First-principles data

| Crystal | Symmetry | Functional | E<sub>f</sub> [eV atom⁻¹] | lab value |
|---|---|---|---|---|
| KNaNdTaO<sub>5</sub> | P4/nmm | r2SCANh | -2.98 | - |
| Li<sub>12</sub>La<sub>3</sub>As<sub>7</sub> | P1 | r²SCAN | -1.08 | - |
| Ga<sub>2</sub>MoO<sub>5</sub> | P-1 | r²SCAN | -1.99 | - |
| MnKO₄ | Pnma, orthorhombic | r2SCAN+rVV10 | -1.59 | formation enthalpy -837.2 kJ/mol (298.15 K) |
| Ni<sub>3</sub>Fe<sub>5</sub>AlCr<sub>3</sub>O<sub>15</sub>N | Cm | r²SCAN | -1.85 | - |
| LaZnO<sub>2</sub> | P-3m1 | r²SCAN | -2.56 | - |
| BiNbSe<sub>4</sub> | P3 | r2SCAN+rVV10 | -0.66 | - |
| BaMn3Se4 | Ama2 | r²SCAN | -1.28 | - |